DFT results

## CsSr2YBr8 (P2/m)
r2SCAN+rVV10 results
E_form: -2.2 eV/atom

## KPu2Cl7 (Cmmm)
r2SCAN+rVV10 results
E_form: -2.4 eV/atom

## CeFeRhSi2 (I-4m2)
r2SCAN results
E_form: -0.8 eV/atom

## La3Au2Si4 (C2/m)
r2SCAN results
E_form: -0.9 eV/atom

## BaRhN (P42/mmc)
r2SCAN results
E_form: -0.6 eV/atom

## Ca3IrZn3 (C2/m)
r2SCAN results
E_form: -0.4 eV/atom

## Li2PaCoH8 (P2/m)
r2SCAN results
E_form: -0.3 eV/atom

## CaLa2Pd4Ge3 (P-4m2)
r2SCAN results
E_form: -0.8 eV/atom

## V3MnRh4 (Pmc21)
r2SCAN results
E_form: -0.4 eV/atom

## HfRhPdPt (Pmmm)
r2SCAN results
E_form: -1.0 eV/atom

## KBe4SbO7 (P63mc)
r2SCAN results
E_form: -2.5 eV/atom

## CuPuH2Cl8 (P-1)
r2SCAN+U+rVV10 results
E_form: -1.2 eV/atom